First-principles data

formula	symmetry	system	method	remark	electron affinity (EA) [eV]	experiment
Si2CGe(11-20) surface	R3m	3.6 Å thick film	GGA-PBE	-	4.13	-
HfZrO4	Pmmn	(100) surface, 5.4 Å film	GGA-PBEsol	-	2.17	-
InScN2(11-20) surface	P3m1	7.1 Å thick film	HSE	-	2.88	-
Hf2ZrS6	C2/m	sheet, 2 layers	GGA-PBEsol	-	5.34	-
Si2N2O	-	(110)-oriented film, around 9 angstroms thick, outermost nitrogen swapped out for phosphorus	HSE06@PBE	-	3.48	-
3R-MoSSe	R3m	sheet, 4 layers	DFT-LDA	doubtful	4.02	-
Ga3P2As(100) surface	I-4m2	7.8 Å thick film	HSE06@PBE	-	3.82	-
α-cristobalite SiO2(100) surface	-	5.0 Å thick film	HSE	-	2.24	SiO2 (phase not stated): electron affinity 0.9 eV
zincblende GaN(110) surface	F-43m	11.1 Å thick film	DFT-LDA	-	4.47	GaN (P63mc): electron affinity 4.11 eV (n-type)
Cs2PtC2	P-3m1	(11-20) surface, 11.2 Å film	GGA-PBE	-	1.15	-
Mg5S4Se(11-20) surface	R3m	8.1 Å thick film	PBE+D3	-	2.99	-
Al2GeSiO7(010) surface	Cm	11.8 Å thick film	r²SCAN	-	3.71	-
SiTe2(110) surface	I-42d	15.5 Å thick film	GGA-PBE	-	4.46	-
ZrOSe(100) surface	P4/nmm	5.5 Å thick film	r²SCAN	-	3.95	-
Ga3In2Sb5(100) surface	Imm2	6.7 Å thick film	r²SCAN	-	4.44	-
SnGe2	P3m1	(11-20) surface, 8.5 Å film, hydrogen-capped	GGA-PBE	-	3.70	-